LAK predicts that AgNO3 (silver(I) nitrate) in R3m has a m_h* (harmonic average over directions) of 2.274 mₑ.